First-principles data

- tetragonal WCr4 in I4/m: r²SCAN formation energy 0.12 eV per atom
- monoclinic Pd8SnAs2 in C2/m: r²SCAN formation energy -0.41 eV per atom
- La2MgPd5 in I4mm: r²SCAN formation energy -0.72 eV per atom
- monoclinic MnP4O12 in C2/c: r²SCAN+U formation energy -2.19 eV per atom
- rhombohedral Zn3FeCr8Se16 in R3m: r²SCAN formation energy -0.83 eV per atom
- triclinic CsOsHCl6 in P-1: r²SCAN+rVV10 formation energy -1.07 eV per atom
- Sr3Mn2NbO9 in P-3m1: r²SCAN+U formation energy -2.87 eV per atom
- monoclinic AgInAl4Se8 in C2: r²SCAN+rVV10 formation energy -0.86 eV per atom